| Formula | System | Functional | Remark | NQCC C_Q for ¹⁷O [MHz] |
|---|---|---|---|---|
| a-InGaZnO₄ (cooling rate 270 K/ps) | O atom (bonded to 1 In, 1 Ga and 2 Zn at 1.87 to 2.39 Å), defect-free, quenched sample 2 | r2SCAN with semicore states | such values missed their lab check; a learned potential made the glass | 1.77 |